Calculated properties

Compound; Space group; Case; Theory; Remark; Defect formation energy [eV]
ZrMo3S5Te3; P3m1; neutral antisite Te on the S sublattice (site 2 of 5), 36 atoms per supercell, pure elements as reference; rVV10; -; 0.84
Mo4C3Si; Pmm2; neutral N interstitial, 32-atom cell, from the pure elements; HSE06; doubtful: it includes the strain energy of another functional's geometry; 1.64
tungsten molybdenum nitride W5MoN6; P3m1; neutral N vacancy (site 2 of 6), 48 atoms per supercell, pure elements as reference; r2SCAN; -; 1.65
Y-Sc-Zn compound YSc2Zn; P4mm; neutral Zn vacancy, 32 atoms per supercell, pure elements as reference; r2SCAN; -; 1.55
Sr-Au-Cu compound SrAu11Cu; P-1; neutral Au vacancy (next to 8 Au and 2 Cu), 26 atoms per supercell, pure elements as reference; r2SCAN; -; 0.85
Ti3NTe; Cmcm; neutral H interstitial, 30 atoms per supercell, pure elements as reference; HSE06; doubtful: it includes the strain energy of another functional's geometry; -0.44
Sc-Pt-Al compound ScPt6Al; P4/mmm; neutral B interstitial, 32 atoms per supercell, pure elements as reference; PBEsol; -; -0.22
InGaPAs; P-4m2; neutral antisite As on the P sublattice (next to 4 Ga), 32 atoms per supercell, pure elements as reference; r2SCAN; -; 0.02
barium silver gold sulfide BaAgAuS2; C2/m; neutral Ba interstitial, 30 atoms per supercell, pure elements as reference; PBEsol; -; 0.57
Mg-Hf-Pd compound MgHf3Pd4; P4/mmm; neutral Mg vacancy, 32 atoms per supercell, pure elements as reference; PET-OMat-S (machine-learned potential); -; 1.75
Sc3Hf3MnBi2; P-62m; neutral Bi vacancy, 27-atom cell, from the pure elements; PET-OMat-S (machine-learned potential); -; 2.83
Zr-V-Rh compound ZrVRh6; P4/mmm; neutral Zr vacancy, 32 atoms per supercell, pure elements as reference; PBEsol; -; 5.47